Calculated properties

SnSi2Ge3 (P-4m2), Bi substituting for Ge (site 2 of 4), 1 in 12 / DFT-HSE06 / calculated gap between filled and empty levels 0.000 eV
rhombohedral LaGaO3 (R-3c), molybdenum on the gallium site (Mo_Ga), 1 in 8 / HSEsol / calculated gap between filled and empty levels 3.011 eV / net spin moment of the cell 3 μB / largest spin moment on one atom 1.811 μB
LiNbO2 (P63/mmc), Ru substituting for Li, 1 in 8 / DFT-HSE06 / calculated gap between filled and empty levels 1.167 eV / net spin moment of the cell 1 μB / largest spin moment on one atom 0.815 μB
orthorhombic Cs4Ag2PBi (Amm2), neutral silver vacancy (V_Ag), 32-atom cell / DFT-HSE06 / calculated gap between filled and empty levels 0.000 eV
rhombohedral ordered InGaS1.5Se1.5 (R3) / DFT-PBEsol / calculated gap between filled and empty levels 0.000 eV
orthorhombic SrO2 (Cmcm), indium on the strontium site (In_Sr), 1 in 12 / DFT-PBEsol / calculated gap between filled and empty levels 0.445 eV
In5GaAs6 (P3m1), neutral In vacancy (site 4 of 5), 36-atom cell / r2SCAN+D3(BJ)-ATM / calculated gap between filled and empty levels 0.000 eV
Ge2Si7C (Imm2), N substituting for C, 1 in 5 / DFT-HSE06 / calculated gap between filled and empty levels 0.000 eV
orthorhombic TaNb2VN4 (Pmm2), lead on the tantalum site (Pb_Ta), 1 in 4 / DFT-PBEsol / calculated gap between filled and empty levels 0.000 eV
monoclinic InGaAlP3 (Pm), neutral antisite indium on the phosphorus sublattice (In_P) (next to 1 Al, 1 Ga and 2 In), 24-atom cell / DFT-HSE06 / calculated gap between filled and empty levels 0.000 eV
ScRhZn4 (F-43m), neutral Sc-on-Rh antisite, 24-atom cell / DFT-HSE06 (remark: doubtful: the moment doesn't fit the electron count, so bands are partly filled on this k-mesh) / calculated gap between filled and empty levels 0.000 eV / net spin moment of the cell 2.23 μB / largest spin moment on one atom 0.580 μB
InAs, niobium on the indium site (Nb_In), 6.25% Nb / DFT-HSE06 / calculated gap between filled and empty levels 0.361 eV / net spin moment of the cell 2 μB / largest spin moment on one atom 1.358 μB
cubic InN (F-43m), ruthenium on the indium site (Ru_In), 1 in 16 / AM05 / calculated gap between filled and empty levels 0.000 eV
orthorhombic CaMo2O4 (Imma) / DFT-PBEsol / calculated gap between filled and empty levels 0.000 eV
W4STe7 (Cm), neutral W vacancy (site 2 of 4), 24-atom cell / r2SCAN+rVV10 / calculated gap between filled and empty levels 0.000 eV
orthorhombic AgCu2PS4 (Pmn21), carbon on the sulfur site (C_S) (site 1 of 3), 1 in 16 / r2SCAN0 / calculated gap between filled and empty levels 1.812 eV / net spin moment of the cell 2 μB / largest spin moment on one atom 0.609 μB
Cd2HgTe3 (C2), V substituting for Cd, 25% V / DFT-HSE06 (remark: doubtful: the moment doesn't fit the electron count, so bands are partly filled on this k-mesh) / calculated gap between filled and empty levels 0.000 eV / net spin moment of the cell 2.625 μB / largest spin moment on one atom 2.527 μB
chalcopyrite CuInSe2 (I-42d) / SCAN / calculated gap between filled and empty levels 0.000 eV
In2GaSb3 (P3m1), Ge substituting for Sb (site 4 of 6), 1 in 18 / DFT-HSE06 / calculated gap between filled and empty levels 0.000 eV
monoclinic ordered In0.6Ga0.4As0.4Sb0.6 (C2), germanium on the arsenic site (Ge_As) (next to 4 In), 1 in 6 / DFT-PBEsol / calculated gap between filled and empty levels 0.000 eV
orthorhombic ScAlTiO5 (Cmc21), chlorine on the oxygen site (Cl_O) (site 1 of 5), 1 in 30 / DD-RSH-CAM / calculated gap between filled and empty levels 4.063 eV / net spin moment of the cell 1 μB / largest spin moment on one atom 0.759 μB
rhombohedral HgMnF6 (R-3), neutral hydrogen interstitial defect (H_i), 32-atom cell / DFT-HSE06 / calculated gap between filled and empty levels 2.719 eV / net spin moment of the cell 13 μB / largest spin moment on one atom 3.452 μB
monoclinic KTlTe5 (Cm) / DFT (LDA) / calculated gap between filled and empty levels 0.000 eV
Na2ScCrO4 (P2/m), Co substituting for Cr, 1 in 4 / DFT-PBEsol / calculated gap between filled and empty levels 0.459 eV